Computed values

Compound, Symmetry, Theory, Remark, Magnetization M [Bohr magnetons per atom]
CsGaSb3As, Pnma, r2SCAN+rVV10, -, 0.0
CaPb2TeO6, R3, HSE06, -, 0.0
Ge3Se2S, P2_1/m, r2SCAN+rVV10, -, 0.0
Cu(CO)(BF4), R3m, r2SCAN+U+rVV10, -, 0.0
Sn23O44, P2/m, r2SCAN, -, 0.0
Sc3Sb2Te, P6_3/mmc, r2SCAN+rVV10, -, 0.0
MgSb2Se4, R-3m, r2SCAN, -, 0.0
Ti5Cd4C3, R-3m, r2SCAN, -, 0.0
ZnGaPS, P3m1, r2SCAN, -, 0.0
Pr2AlGe4, Pnma, PBEsol, 4f moments left out, 0.0
CuMn2Te3, Imm2, r2SCAN, -, 1.5
GeSiB23As23, P3m1, r2SCAN+rVV10, -, 0.0
MnIrSi3, Pbcn, PBEsol, -, 0.0
Sc2BO, Cmcm, r2SCAN, -, 0.0
CdSiAs2, P-4m2, r2SCAN+rVV10, -, 0.0
BaPb14Ti16SnO48, P4mm, r2SCAN, -, 0.0
Ba2Sn3O8, C2/m, r2SCAN, -, 0.0
InTaO3, R-3, r2SCAN, -, 0.0
Ni3CuBe4, Im-3m, r2SCAN, -, 0.0
NiPd2GaTe2, P63/mmc, r2SCAN, -, 0.0
RhSi4O8N2Br, P2_1/m, r2SCAN+rVV10, -, 0.0
BS, C2/m, HSE06+D3, -, 0.0
SnV6O12, R-3, r2SCAN, the magnetic order is undecided, 0.5
LiSr4CeCd4As7, P6_3/mmc, r2SCAN, -, 0.0